First-principles data

compound, space group, functional, smallest first-neighbour distance of zinc [Å], maximum distance from Zn to its first-shell neighbors [Å]
monoclinic Cd₅ZnS₂Te₄, "Cm, No. 8", HSE06 hybrid DFT, 2.359, 2.359
Cu4ZnHgGe2S2Se6, Cm, r2SCAN meta-GGA, 2.402, 2.514
Sr2AuZn, P21/m, r2SCAN meta-GGA, 2.678, 2.678
monoclinic Cd₃Zn₃SeTe₅, "P2/m, No. 10", r2SCAN meta-GGA, 2.675, 3.236
ζ-FeZn₁₃, -, r2SCAN meta-GGA, 2.499, 3.124
monoclinic Sc₂Au₂Zn₃, "C2/m, No. 12", r2SCAN meta-GGA, 2.457, 2.699
monoclinic C₆H₁₆ClIN₂Zn, "C2/c, No. 15", r2SCAN+D3(BJ), 2.090, 2.219